Simulation summary

HSE06 hybrid DFT run on substitutional Co on the Se site in freestanding 2H-WSe2 monolayer finished: stable charge state at midgap Fermi level = 0.00 e, stable charge state, max. = 1 e, most negative stable charge state = -1 e
r2SCAN+rVV10 run on an adatom of Sn on free-standing monolayer 2H-MoTe2 finished: stable charge state at midgap Fermi level = 0.00 e
rev-vdW-DF2 run on substitutional Ga on the W site in freestanding 2H-WS2 monolayer finished: stable charge state at midgap Fermi level = 0.00 e
HSE06 hybrid DFT run on substitutional Co on the S site in freestanding 2H-MoS2 monolayer finished: stable charge state at midgap Fermi level = 0.00 e, stable charge state, max. = 1 e, most negative stable charge state = -1 e
r2SCAN+rVV10 run on Pt-site Ag in free-standing 1T-PtSe2 single layer finished: stable charge state at midgap Fermi level = 0.00 e
rev-vdW-DF2 run on W_Mo+V_Se defect complex in free-standing 2H-MoSe2 single layer finished: stable charge state at midgap Fermi level = 0.00 e
HSE06 hybrid DFT run on Se-substitutional Cl in freestanding ML GaSe finished: stable charge state at midgap Fermi level = 1 e, stable charge state, max. = 1 e, most negative stable charge state = -1 e
rev-vdW-DF2 run on O_P substitutional impurity in free-standing 2D black phosphorus (phosphorene) finished: stable charge state at midgap Fermi level = 0.00 e
HSE06 hybrid DFT run on interstitial C inside the layer in free-standing monolayer InSe finished: stable charge state at midgap Fermi level = 0.00 e, stable charge state, max. = 1 e, most negative stable charge state = -1 e
dielectric-dependent range-separated hybrid r2SCAN run on oxygen ad-atom on a free-standing MoSi2N4 sheet one layer thick finished: stable charge state at midgap Fermi level = -1 e, stable charge state, max. = 1 e, most negative stable charge state = -2 e
dielectric-dependent range-separated hybrid r2SCAN run on Ga-substitutional Sb in freestanding ML GaS finished: stable charge state at midgap Fermi level = 0.00 e, stable charge state, max. = 2 e, most negative stable charge state = -2 e